Calculated properties

1. TiIr2Zn in Fm-3m, (210) surface: r2SCAN meta-GGA γ_surf 2.7 J/m^2
2. AlB2-type CaSi2(11-22) slab in P6/mmm, hexagonal: r2SCAN meta-GGA γ_surf 0.5 J/m^2
3. LiRh2Ga3 in P-3m1, (01-11) surface: DFT (PBEsol) γ_surf 1.2 J/m^2
4. CrBO3 in R-3c, (10-14) surface: r2SCAN meta-GGA γ_surf 1.2 J/m^2
5. Hf3RbCs2Ge3SbO16(011) slab in Pc, monoclinic: r2SCAN meta-GGA (remark: may be polar) γ_surf 0.8 J/m^2
6. AgPd3Ca4(211) slab in Im-3m, cubic: r2SCAN meta-GGA γ_surf 0.8 J/m^2
7. ordered ZnTe0.75S0.25(120) slab in Pmn2_1, orthorhombic: r2SCAN meta-GGA γ_surf 0.3 J/m^2
8. Bi3InS6 in R3m, (10-17) surface: r2SCAN+rVV10 γ_surf 0.5 J/m^2
9. delta-MoN(10-11) slab in P6_3mc, hexagonal: r2SCAN meta-GGA γ_surf 2.3 J/m^2
10. omega-phase Zr(10-12) slab: r2SCAN+D4 γ_surf 2.0 J/m^2 [experiment: Zr (α (hcp), P63/mmc): mean surface energy = 1.9 J/m²]
11. ZrPbBaPoO6(001) slab in C2/c, monoclinic: r2SCAN meta-GGA (remark: perhaps lowered by a distortion) γ_surf 0.6 J/m^2
12. Pb2Dy3Nd3C2(11-23) slab in R-3m, rhombohedral: r2SCAN meta-GGA γ_surf 1.2 J/m^2